[r2SCAN meta-GGA] amorphous InGaZnO4 cooled from the melt at 270 K/ps, O atom (bonded to 2 In and 1 Ga; 2.63 Å from the defect) at an O vacancy (charge 0; the missing O was bonded to 1 In and 2 Ga; nearest metals Ga at 1.4 Å, Ga at 1.5 Å, In at 2.3 Å, In at 3.3 Å and In at 3.7 Å) (remark: such values missed their lab check; a learned potential made the glass; includes a lasting rearrangement of the glass): oxygen-17 quadrupolar coupling C_Q = 4.29 MHz, asymmetry ηQ of the quadrupole coupling tensor = 0.43